Computed values

According to optB88-vdW//rev-vdW-DF2, the reaction Ru(MeCp)2* → Ru(cyclo[C(CH2)CHCHCHCH])(MeCp)* + H* on Ru(0001) precovered with 7.5 CO per nm² (1.59 nm² cell) (remark: the same calculation in rev-vdW-DF2 missed its lab check on clean surfaces' barriers; any barrier to entering the layer is left out) has an energy of the transition state relative to the gas-phase reactant of -1.10 eV.
According to optB88-vdW//rev-vdW-DF2, the bond-breaking step BH3* → BH2* + hydrogen adatom on molybdenum (321) with a preadsorbed (CH3)3CN density of 3.0 nm⁻² (simulation cell of 1.67 nm² in the surface plane) (remark: the same calculation in rev-vdW-DF2 missed its lab check on clean surfaces' barriers; the layer has a lower arrangement that the search missed; counts from the reactant's rearranged layer; the search may have missed a lower arrangement of the layer; any barrier to entering the layer is left out) has an energy of the transition state relative to the gas-phase reactant of -2.86 eV.